formula	symmetry	case	theory	remark	result
CoSi2	Fm-3m	Be migration by the vacancy mechanism, on Si's site, paired with a vacancy of Si	PBEsol on r²SCAN geometries	the same calculation in r2SCAN missed its lab check; an upper bound	activation energy of diffusion at a fixed vacancy concentration 1.49 eV
monoclinic HfO2	P21/c	Sn on Hf's site next to Y on Hf's site, charge 0, spin 1/2, about C1 symmetry, nucleus: O with 3 Hf at 2.16 to 2.20 Å and 1 O at 2.23 Å, with the most spin	r²SCAN on HSE06 geometries	in a test radical the isotropic part was over 25% off the all-electron value	isotropic ¹⁷O hyperfine coupling a -84.4 MHz; axial ¹⁷O hyperfine coupling b (A∥ = a + 2b) -87.6 MHz
amorphous indium-gallium oxide (3:1 In:Ga)	-	In atom (bonded to 6 O; 2.10 Å from the defect) at an O vacancy (charge +2; the missing O was bonded to 3 In and 1 Ga; nearest metals In at 2.1 Å, Ga at 2.4 Å, In at 2.5 Å, In at 2.7 Å and Ga at 3.3 Å)	HSE06 on r²SCAN geometries	such values missed their lab check, which had only other elements; a learned potential made the glass	quadrupole coupling C_Q of ¹¹⁵In 82 MHz
O vacancy with Mg in place of Hf beside it near the interface of monoclinic HfO2(001) on amorphous SiO2	-	0.2 Å inside the m-HfO₂ layer, measured from interface 1	HISS	one site in one model; the defect moves or rebonds away from this site; a nearby site is lower; a lower state of another sort isn't counted; involves a charge at which the stack's own anions bond to each other; the same calculation in HSE06 missed its lab check	transition level above valence band of monoclinic HfO2 (+2/0) 2.49 eV
Te-substituted InN (P63mc, N-site dopant fraction 2.78%, dopant density 8.9×10²⁰ cm⁻³)	-	neutral dopants in a periodic supercell, undoped r2SCAN lattice parameters, without SOC	LAK on r²SCAN geometries	not checked against measurements	Fermi level above the conduction band edge 1.500 eV
Al₃Ni₂	P-3m1, trigonal	self-supporting film (orientation (10-10), thickness 1.8 nm), 16-atomic-layer slab, Al termination on both surfaces, 300 K, current ∥ [1-210]	PBEsol on rescaled r²SCAN geometries	not checked against measurements	ballistic conductance per width (Fermi level shifted by -0.2 eV) 12.2 G₀/nm; ballistic conductance per width (Fermi level shifted by -0.1 eV) 11.5 G₀/nm; ballistic conductance per width (Fermi level shifted by +0.1 eV) 12.3 G₀/nm; ballistic conductance per width (Fermi level shifted by +0.2 eV) 12.4 G₀/nm
elementary step SiH₃CH₃* → CH₃* + SiH₃* on NiSi(111) (Ni/Si termination) precovered with 1.3 N,N'-diisopropylacetamidinate per nm²	-	1.54 nm² cell, iPr-amd: N,N'-diisopropylacetamidinate	harmonic transition-state theory on optB88-vdW//rev-vdW-DF2	the same calculation in rev-vdW-DF2 missed its lab check on clean surfaces' barriers; only an estimate, as no saddle converged	log10 of the backward rate constant in s⁻¹ (300 °C, per site at unit coverages) -8.0; log10 of the reaction probability per collision from the gas (300 °C, if the layer doesn't block it) -12.2
amorphous gallium-zinc oxide (5:1 Ga:Zn)	-	O atom (bonded to 3 Ga; 2.87 Å from the defect) at an O vacancy holding one H (charge +1; as H on metal; the missing O was bonded to 3 Ga; nearest metals Ga at 1.9 Å, Ga at 2.0 Å, Ga at 2.1 Å, Ga at 3.0 Å and Ga at 3.5 Å)	DFT (r2SCAN)	not checked against measurements; a learned potential made the glass; without the cell's charged background, about 0.2 eV higher per unit of positive charge; with the core hole its sign may differ	initial-state O 1s binding-energy shift (relative to its element's mean in the defect-free film) -0.32 eV; initial-state O 1s binding-energy shift (relative to the same atom without the defect) -0.21 eV
reactant complex of the gas-phase abstraction Cu(P(CH3)3)(acac) + NH2 → Cu(P(CH2)(CH3)2)(acac) + NH3	-	doublet; acac: acetylacetonate	r²SCAN-D4//ωB97X-D3(BJ)	not checked against measurements	enthalpy at 298 K relative to the separated reactants -117.1 kJ/mol
near-interface V_In at the cation-terminated In₀.₅Ga₀.₅As(001)/Al₂O₃ interface	-	3.3 Å into the In0.5Ga0.5As from interface 2, the lower cation-terminated (001) face of In0.5Ga0.5As against Al2O3, at a site bonded to 4 As	hybrid DFT (HSE06)	one site in one model; one charge is only metastable; includes a wider rearrangement of the stack; the defect moves or rebonds away from this site; this method missed its lab check	vertical level above valence band of In0.5Ga0.5As (charge 0 to -1) 0.34 eV; relaxation energy after the vertical transition (charge 0 to -1) 0.54 eV; mass-weighted displacement ΔQ between the charge states (0/-1) 5.9 amu^½ Å
amorphous InGaZnO4	-	reaction In-O + H2S → In-SH + H-O of one molecule with one In-O bond, at one 2.13 Å bond picked as typical, with the attacked In bonded to 6 O, and the leaving O to 1 Ga and 2 In at angles of 98° and 136° to the bond, in the product	r²SCAN+rVV10	a learned potential made the glass; other bonds change too; the molecule falls apart with no barrier	distance from the attacked In to the leaving O 3.54 Å; distance from the attacked In to the molecule's S 2.43 Å; distance from the molecule's S to the transferred H 2.48 Å; distance from the leaving O to the transferred H 0.98 Å
the reaction Ru(cyclo[C(CH2CH3)CCHCHCH])* → Ru* + cyclo[C(CH2CH3)CCHCHCH]* on Ru(10-15)	-	-	harmonic transition-state theory on rev-vdW-DF2	this method missed its lab check on barriers; an adsorbate's ring lies on the surface, and has nearly left its metal; no saddle, and the path may rise further	log10 of the forward rate constant in s⁻¹ (200 °C) 5.2; log10 of the forward rate constant in s⁻¹ (300 °C) 6.6; log10 of the forward rate constant in s⁻¹ (400 °C) 7.6
amorphous phase of In-Ga-Zn-O with 1:1:2 cation stoichiometry	-	H on metal at an O vacancy holding one H (charge -1; with two electrons trapped on metals)	LAK on r²SCAN geometries	such values missed their lab check, which had only other elements; a learned potential made the glass; most sites may ionize in a larger cell; some sites include a lasting rearrangement of the glass; most sites are probably less stable than at charge +1	size of the quadrupole coupling C_Q of ²H (mean over 29 sites) 0.064 MHz; size of the quadrupole coupling C_Q of ²H (lowest of 29 sites) 0.032 MHz; size of the quadrupole coupling C_Q of ²H (highest of 29 sites) 0.101 MHz; scatter (1σ) of the size of the quadrupole coupling C_Q of ²H (over 29 sites) 0.019 MHz; size of the quadrupole coupling C_Q of ²H (mean over the 8 sites where it's bonded to 1 Ga and 1 Zn) 0.079 MHz; size of the quadrupole coupling C_Q of ²H (mean over the 5 sites where it's bonded to 1 In and 1 Zn) 0.065 MHz
CHCCHCO adsorbed on Rh(100)	-	-	optB88-vdW//rev-vdW-DF2	the same calculation in rev-vdW-DF2 missed its lab check on binding energies	harmonic free energy of adsorption at 10 Pa (200 °C) -2.86 eV; harmonic free energy of adsorption at 10 Pa (300 °C) -2.55 eV; harmonic free energy of adsorption at 10 Pa (400 °C) -2.25 eV
copper	Fm-3m, cubic	ordered alloy with chromium at a site fraction x = 1/16 on the copper sublattice, charge-neutral Cu₁₅Cr supercell (Im-3m) under uniaxial tensile stress along [110]	DFT (r2SCAN)	-	strain energy (at 1% tensile strain) 0.5 meV/atom; strain energy (at 2.5% tensile strain) 3.0 meV/atom; strain energy (at 5% tensile strain) 10.1 meV/atom; strain energy (at 6.2% tensile strain) 14.4 meV/atom; strain energy (at 7.5% tensile strain) 18.7 meV/atom; strain energy (at 8.1% tensile strain) 20.9 meV/atom
amorphous In-Ga-Zn oxide (In:Ga:Zn = 2:3:1)	-	In atom (neighbours O at 2.05, 2.06, 2.14, 2.24, 2.48 and 2.55 Å; nearest metal Ga at 3.05 Å; 2.73 Å from the defect) at interstitial H (charge +1; as a hydroxyl; nearest metals Zn at 2.3 Å, Ga at 2.6 Å, In at 2.6 Å, In at 2.7 Å and Ga at 2.9 Å)	LAK on r²SCAN geometries	such values missed their lab check, which had only other elements; a learned potential made the glass	quadrupole coupling C_Q of ¹¹⁵In 176 MHz; field-gradient asymmetry η 0.65
amorphous In-Ga oxide (In:Ga = 1:1)	-	In atom (bonded to 5 O at 2.02 to 2.21 Å), defect-free, quenched sample 7	DFT (r2SCAN)	such values missed their lab check, which had only other elements; a learned potential made the glass; the sign means little, as η is near 1	quadrupole coupling C_Q of ¹¹⁵In 365 MHz; field-gradient asymmetry η 0.93
the reaction Co(EtCp)2* + O* → Co(cyclo[C(CHCH3)CHCHCHCH])(EtCp)* + OH* on Co(0001)	-	-	r²SCAN+rVV10//rev-vdW-DF2	this method puts whole depositions too far uphill; its magnetic state may differ from rev-vdW-DF2's; an adsorbate's ring lies on the surface, and has nearly left its metal	reaction energy (each species adsorbed separately) -0.72 eV
hydroxylated β-Ga2O3(010), with 5.8 terminal OH and 5.8 bridging OH per nm²	-	surface Ga atom (bonded to 4 O, and to S of the adsorbate; 1.9 Å below the adsorbate-free surface's top heavy atom) beside the adsorbed product of the step OH* + H2S → SH* + H2O, coverage 0.73 per nm²	r²SCAN ΔSCF on r²SCAN+rVV10 geometries	its lab check passed, but had no case like this; its calibration, in a metal, may not carry over; the product may have lower forms	core-level Ga 2p3/2 binding energy (from the vacuum level of the adsorbate-free surface, calibrated to one measured line) 1122.57 eV
monoclinic ZrO2	P21/c	Sb on Zr's site, net spin 0 μB at charge +1 and 1 μB at charge 0	HISS	one charge is never the lowest (negative U); the carrier changes its orbital on the way; the host also self-traps holes; such barriers missed their lab check, and real ones can be far lower	classical capture barrier from the configuration-coordinate curves (hole capture at charge 0) 1.66 eV; Marcus capture barrier (hole capture at charge 0) 1.03 eV
rhodium monosilicide	Pnma, orthorhombic	vacancy-mediated W diffusion, replacing rhodium, paired with a rhodium vacancy, b the shortest and c the longest axis	RPBE on r²SCAN geometries	not checked against measurements	solute-vacancy binding energy (positive if they attract) 0.23 eV
α-quartz GeO2	P3121	F on O's site next to Y on Ge's site, charge -1, spin 1/2, about C1 symmetry, nucleus: Ge with 3 O at 1.77 to 1.79 Å, with the most spin	hybrid DFT (HSE06)	this charge is never the stable one; the isotropic part lacks core polarization	principal ⁷³Ge hyperfine value (smallest in size) -623 MHz; principal ⁷³Ge hyperfine value (middle in size) -625 MHz; principal ⁷³Ge hyperfine value (largest in size) -677 MHz
the transition state of the gas-phase silylation Hf(N(CH3)2)3Cp + Si2H6 → Hf(N(CH3)2)2(SiH3)Cp + SiH3N(CH3)2	-	singlet path	ωB97X-D3(BJ)	-	magnitude of the imaginary frequency 231 cm-1; Hf-Si distance (additional bond between the two reactants) 2.89 Å; Hf-Si Mayer bond order (additional bond between the two reactants) 0.27; Hf-H distance (additional bond between the two reactants) 2.43 Å; Hf-H Mayer bond order (additional bond between the two reactants) 0.17; total Hirshfeld charge on the first reactant's atoms 0.18 e
reaction Zr(CH3O)* + H* → Zr* + CH3OH* on Al-terminated D023-ZrAl3(110)	-	-	r²SCAN+rVV10//rev-vdW-DF2	the same calculation in rev-vdW-DF2 missed its lab check; the saddle is only one stage's, and another may be higher; DFT didn't follow the whole path	activation barrier from the separately adsorbed reactants 2.19 eV